First-principles data

We ran LDA on an SnS-type monolayer of GeSe (in a form with no polar shift, on its own relaxed lattice) (remark: not checked against measurements) and found that its E_tot w.r.t. the polar form is 17.48 meV per 4-atom cell.
When an SnS-type monolayer of SnTe (at +1% biaxial strain, in a form with no polar shift, on the polar form's lattice) is calculated with r2SCAN (remark: not checked against measurements), the E_tot w.r.t. the polar form is 60.43 meV per 4-atom cell.
We ran r2SCAN+rVV10 on single-layer SnS with the SnS structure (at -2% strain along the zigzag axis with the other axis held, in a form with the cell's two metals shifted opposite ways, on the polar form's lattice) (remark: not checked against measurements) and found that its E_tot w.r.t. the polar form is 71.48 meV per 4-atom cell.
When ML GeS (structure type: SnS) (in a form with the cell's two metals shifted opposite ways, on the polar form's lattice) is calculated with r2SCAN+rVV10 (remark: not checked against measurements), the E_tot w.r.t. the polar form is 251.38 meV per 4-atom cell.
When ML SnSe (structure type: SnS) (at -2% strain along the armchair axis with the other axis held, in a form with no polar shift, on the polar form's lattice) is calculated with r2SCAN (remark: not checked against measurements), the E_tot w.r.t. the polar form is 98.06 meV per 4-atom cell.